At the PBE level, 3C-SiC in F-43m shows an energy relative to the P3m1 structure of 0.39 meV/atom.